MACE-MPA-0 (machine-learned potential) predicts that rubidium potassium gold arsenide (RbKAuAs) in Ama2 has a B0 of 20 GPa. SevenNet-0 (machine-learned potential) gives intermetallic Mn2PtPd in P4/mmm (remark: not the ground state) a B0 of 160 GPa. GGA-PBEsol gives indium gallium aluminum phosphide (InGa2Al3P6) in P3m1 a B0 of 82 GPa. PET-MAD-S 1.6 (machine-learned potential) gives intermetallic La2PtAl in Amm2 a B0 of 59 GPa. GGA-PBEsol predicts that intermetallic Ni4AuCuSn2 in Amm2 has a B0 of 171 GPa. GGA-PBEsol predicts that intermetallic BaAu in P6_3/mmc has a B0 of 40 GPa. MACE-MPA-0 (machine-learned potential) predicts that zinc ruthenium boride (ZnRu2B2) in P4/mbm (remark: doubtful: the cell is unstable against strain in DFT) has a B0 of 301 GPa. SevenNet-l3i5+D3(BJ) (machine-learned potential) predicts that intermetallic LiNbOsSn in F-43m has a B0 of 286 GPa. GGA-PBEsol gives scandium hafnium aluminum carbide (Sc2HfAlC) in P4/mmm a B0 of 123 GPa. GGA-PBEsol gives ordered Fe3Sn0.5Ge0.5 in P4/mmm a B0 of 193 GPa. GGA-PBEsol predicts that hafnium molybdenum boride (HfMoB2) in Amm2 has a B0 of 261 GPa. PET-MAD-S 1.6+D3(BJ) (machine-learned potential) predicts that In2SSe2 in Imm2 has a B0 of 27 GPa.